Computed values

r2SCAN+rVV10 gives SiCl2 adsorbed on bare anatase TiO2(101) (coverage 0.86 per nm², intact) (remark: the gap nearly closes, so it's sensitive to the cell and method) a nonlocal dispersion term of the adsorption energy of -0.34 eV, a zero-point energy change on adsorption of 0.10 eV and a highest harmonic wavenumber of the adsorbate of 904 cm-1.
r2SCAN+rVV10 gives F2 adsorbed on a bare TiSi2 (C54) (001) slab (coverage 0.64 per nm², reacted: split into 2 × F (on Ti), 1 F-F bond opened) (remark: the thin slab distorts; the surface is metastable, as it has a lower form) a nonlocal dispersion term of the adsorption energy of -0.09 eV.
r2SCAN+rVV10 predicts that atomic Cl adsorbed on hydroxylated MgO(111), with 13.1 bridging OH per nm² (coverage 1.09 per nm²) (remark: the gap nearly closes, so it's sensitive to the cell and method) has a nonlocal dispersion term of the adsorption energy of -0.09 eV, a zero-point energy change on adsorption of 0.02 eV and a highest harmonic wavenumber of the adsorbate of 143 cm-1.
r2SCAN+rVV10 gives HF adsorbed on bare hexagonal La2O3(0001) (coverage 0.83 per nm², reacted: split into F (on La) and H (on O), 1 F-H bond opened) a nonlocal dispersion term of the adsorption energy of -0.08 eV.